DFT results

With r²SCAN+U, we obtain for Ce4Mn4O11 (Pm) a distance to the next valence band of its spin of 0.13 eV and a distance to the valence top of the other spin of 0.63 eV.

With r²SCAN+U, we obtain for NiMnO<sub>2</sub>(OH) (Cmc2<sub>1</sub>) a distance to the next valence band of its spin of 0.00 eV.